{"formula": "CdAsI", "sg": "P21/m", "xc": "rVV10", "average As-site bond length (4 nearest neighbors) [Å]": 2.622}
{"formula": "CdGa4As4Se", "sg": "Cm", "xc": "DFT-HSE06", "average As-site bond length (4 nearest neighbors) [Å]": 2.477}